Calculated properties

Formula, Space group, System, Theory, Remark, Result
ErFeIr, Imma, (001) surface, DFT (r2SCAN), -, work function 3.45 eV
ThAuAl2, Cmcm, (021) surface, DFT (r2SCAN), -, work function 3.18 eV
ScTe4 (scandium telluride), "P4/mcc, #124", -, r2SCAN+rVV10, with most of the surface rearranged, elongation of the equilibrium shape 1.36; flatness of the equilibrium shape 1; mean surface energy of the equilibrium shape 0.34 J/m²; formation energy of a 5 nm particle -0.568 eV per atom; sphericity of the equilibrium shape 0.93; share of the equilibrium shape on {001} 0.0 %
MnNi4Zn3 intermetallic, "P4/mmm, #123", -, DFT (r2SCAN), -, shear modulus 47 GPa; Young's modulus 127 GPa